Simulation summary

Calculations on an anatase cell of 8 TiO₂ units with 1 of its titanium atoms replaced by silicon (P4̄2m phase under -2% (001) epitaxial strain, crystallographic axes of ideal anatase chosen so that a ≤ b) with PBEsol on r2SCAN+rVV10 geometries (remark: not checked against measurements; its symmetry isn't settled) yield a site-averaged aa component of the O Born effective charge tensor of -3.04 e, an average Z*_bb(O) of -3.04 e and an average Born effective charge of O along the c axis of -2.65 e. With PBEsol on r2SCAN+rVV10 geometries, we obtain for the Ruddlesden-Popper phase Ba₃Ti₂O₇ (I4/mmm film, (001) orientation, biaxial strain of -2%, a ≤ b along the ideal Ruddlesden-Popper axes) (remark: not checked against measurements) a site-averaged aa component of the O Born effective charge tensor of -3.22 e, an average Z*_bb(O) of -3.22 e and an average Born effective charge of O along the c axis of -2.77 e. Calculations on perovskite SrTiO₃ with 1 Bi and 1 Li both substituting for Sr per 4 formula units (lowest-energy configuration found, zero stress, space group Pm, pseudocubic axes with a ≤ b ≤ c) with PBEsol on r2SCAN+rVV10 geometries (remark: not checked against measurements) yield a site-averaged aa component of the O Born effective charge tensor of -3.04 e, an average Z*_bb(O) of -3.02 e and an average Born effective charge of O along the c axis of -2.73 e. Calculations on anatase TiO₂:Mg (2 Mg replacing Ti, 2 O vacancies, 8-formula-unit cell) (lowest-energy configuration found, zero stress, space group P21, axes of the ideal anatase cell with a ≤ b) with PBEsol on r2SCAN+rVV10 geometries (remark: not checked against measurements; the anatase cell is probably only metastable; the anatase cell is partly reconstructed) yield a site-averaged aa component of the O Born effective charge tensor of -2.46 e, an average Z*_bb(O) of -2.49 e and an average Born effective charge of O along the c axis of -2.68 e. Calculations on the Ruddlesden-Popper phase Ba₂ZrO₄ (I4/mmm film, (001) orientation, biaxial strain of 0%, a ≤ b along the ideal Ruddlesden-Popper axes) with PBEsol on r2SCAN+rVV10 geometries (remark: not checked against measurements; functionals give different space groups) yield a site-averaged aa component of the O Born effective charge tensor of -2.75 e, an average Z*_bb(O) of -2.75 e and an average Born effective charge of O along the c axis of -2.80 e. With PBEsol on r2SCAN+rVV10 geometries, we obtain for rock-salt MgO with 2 Be for Mg in 16 formula units (one quasi-random cell, (001) film at +2% biaxial strain, space group P1, pseudocubic axes a ≤ b) (remark: not checked against measurements) a site-averaged aa component of the O Born effective charge tensor of -1.97 e, an average Z*_bb(O) of -1.97 e and an average Born effective charge of O along the c axis of -1.95 e. With PBEsol on r2SCAN+rVV10 geometries, we obtain for perovskite SrTiO3 ((110) film clamped to the lattice of LaNiO3, space group Imm2, pseudocubic axes a ≤ b) (remark: not checked against measurements) a site-averaged aa component of the O Born effective charge tensor of -3.25 e, an average Z*_bb(O) of -3.25 e and an average Born effective charge of O along the c axis of -3.30 e. With PBEsol on r2SCAN+rVV10 geometries, we obtain for Ruddlesden-Popper Sr2HfO4 (stress-free, space group P42/ncm, the ideal Ruddlesden-Popper cell's axes a ≤ b) (remark: not checked against measurements) a site-averaged aa component of the O Born effective charge tensor of -2.60 e, an average Z*_bb(O) of -2.60 e and an average Born effective charge of O along the c axis of -2.55 e.